crystal & symmetry & case & functional & vacuum work function [eV] \\
\hline
Nb6Mn5Ru & Immm & (001) surface, 6.5 Å film & PBEsol+SOC & 4.48 \\